First-principles data

Crystal	Space group	Theory	Formation energy of a compound per Tl atom by the RPA [eV]
PbTl8	I4/mmm, No. 139	derived from the RPA on formation and cohesion (on r²SCAN's orbitals)	0.04
Tl4Sc3	R-3, No. 148	derived from the RPA on formation and cohesion (on r²SCAN's orbitals)	-0.34